Simulation summary

r²SCAN run on tetragonal intermetallic HfNb2Ga2 in P4/mbm, tetragonal, (100) surface plane, 7.0 Å thin film finished: DOS near E_F (about ±0.2 eV) = 1.101 states/eV per atom
TASK run on orthorhombic Al2 In1 Ir2 Ni1 Ti3 in Amm2, orthorhombic, (010) surface plane, 18.7 Å thin film finished: DOS near E_F (about ±0.2 eV) = 0.484 states/eV per atom
HSE06 run on orthorhombic niobium boride (Nb2B3) in Cmcm, orthorhombic finished: DOS near E_F (about ±0.2 eV) = 0.233 states/eV per atom
HSE12s+SOC run on orthorhombic intermetallic LaNi2Al5 in Immm, orthorhombic, (010) surface plane, 10.5 Å thin film finished: DOS near E_F (about ±0.2 eV) = 0.336 states/eV per atom
r²SCAN+SOC run on orthorhombic Pu in Fddd, orthorhombic, (010) surface plane, 6.9 Å thin film finished: DOS near E_F (about ±0.2 eV) = 2.509 states/eV per atom
HSE06 run on cubic intermetallic PdHg in P213, cubic finished: DOS near E_F (about ±0.2 eV) = 0.331 states/eV per atom
LDA run on tetragonal calcium zirconium phosphide (CaZrP) in P4/nmm, tetragonal, (100) surface plane, 18.5 Å thin film finished: DOS near E_F (about ±0.2 eV) = 0.561 states/eV per atom
LDA run on orthorhombic intermetallic Ca2Pd2Ag in Immm, orthorhombic finished: DOS near E_F (about ±0.2 eV) = 0.333 states/eV per atom
PBEsol run on hexagonal strontium gallium silicide (SrGaSi) in P-6m2, hexagonal, (11-20) surface plane, 22.9 Å thin film finished: DOS near E_F (about ±0.2 eV) = 0.360 states/eV per atom
OFR2 run on hexagonal intermetallic SrIn5 in P6/mmm, hexagonal finished: DOS near E_F (about ±0.2 eV) = 0.497 states/eV per atom
WC run on YGa3 in Pm-3m, (111) surface, 14.6 Å film finished: DOS near E_F (about ±0.2 eV) = 0.373 states/eV per atom
HSE06 run on tetragonal intermetallic RhAuIn4 in P4/mmm, tetragonal, (101) surface plane, 7.4 Å thin film (remark: doubtful) finished: DOS near E_F (about ±0.2 eV) = 0.403 states/eV per atom
BEEF-vdW run on cubic intermetallic MnCu2Ga in Fm-3m, cubic, (110) surface plane, 6.2 Å thin film finished: DOS near E_F (about ±0.2 eV) = 0.439 states/eV per atom, largest on-site spin moment = 3.796 μ_B
rev-vdW-DF2 run on rhombohedral bismuth selenide (Bi3Se4) in R-3m, rhombohedral, two-dimensional (2D) nanosheet, 2-layer finished: DOS near E_F (about ±0.2 eV) = 0.368 states/eV per atom
r²SCAN run on rhombohedral scandium iridium silicide (Sc4Ir2Si) in R-3m, rhombohedral, (11-20) surface plane, 11.3 Å thin film finished: DOS near E_F (about ±0.2 eV) = 0.596 states/eV per atom
MS-PBEl run on Mg2IrAl3 in P63/mmc, (10-10) surface, 9.1 Å film finished: DOS near E_F (about ±0.2 eV) = 0.417 states/eV per atom